r2SCAN+rVV10 run on β-Si3N4(0001) with 6.0 NH2 and 6.0 NH per nm², reaction N-H* + N-InMe2* → (N)2InMe* + CH4 (later ligand exchange; following N-H* + InMe3 → N-InMe2* + CH4; the grafted In is bonded to one N and two NH2 of the surface), 1.50 nm² cell finished: TS bond length of the new H-C bond = 1.43 Å, saddle-point distance R(N···H) of the bond broken in the reaction = 1.32 Å, saddle-point distance R(In···C) of the bond broken in the reaction = 2.54 Å, lower limit on ν_i of the TS imaginary mode = 1406 1/cm
r2SCAN+rVV10 run on otherwise bare GaN(101̄0), reaction NH3(g) + CH3* → NH2* + CH4(g) (exchange with a surface group; the molecule's H atom bonds to the surface group's C atom, and the rest of the molecule stays on the surface) at a surface Sc atom next to N, N-H at a neighbouring site, 1.32 nm² periodic surface cell finished: d(H–C) at the TS (bond formed) = 1.46 Å, transition-state interatomic distance of the N–H bond broken in the reaction = 1.32 Å, transition-state interatomic distance of the Sc–C bond broken in the reaction = 2.31 Å, minimum possible magnitude of the imaginary frequency at the saddle point = 1225 1/cm